Simulation summary

Compound  Space group  System  Theory  Result
orthorhombic GeSi11  #21  As at the Ge position, 1/4 substitution  PET-MAD-S 1.6 (machine-learned potential)  energy of substitution 0.05 eV
tetragonal HfNi2Si2  #139  Bi at the Hf position, 1/5 substitution  hybrid DFT (HSE06)  electronic DOS in a window of about ±0.4 eV centered on the Fermi energy 0.311 states/eV per atom
monoclinic LaMoCuAl5  #5  -  hybrid DFT (HSE06)  electronic DOS in a window of about ±0.4 eV centered on the Fermi energy 0.402 states/eV per atom
trigonal V2SnO6  #162  neutral vanadium vacancy, 27-atom host supercell, chemical potentials taken from the elemental phases  DFT (r2SCAN)  formation enthalpy 4.90 eV